Computed values

compound & symmetry & system & method & remark & result \\
\hline
CuFe2Si & Fm-3m & - & DFT (PBEsol) & - & bulk modulus B 228 GPa \\
A15 V3Au & Pm-3n & - & DFT (r2SCAN) & - & DOS within ~0.2 eV of EF 1.595 states/eV per atom \\
Zr2SeS & P-3m1 & - & MACE-MPA-0 (machine-learned potential) & without LO-TO splitting & highest Γ-point phonon frequency 316 1/cm \\
rhombohedral LiIrSn2O6 & R3 & on the lattice of LiIrPb2O6 & MS2 & - & DOS within ~0.2 eV of EF 0.422 states/eV per atom \\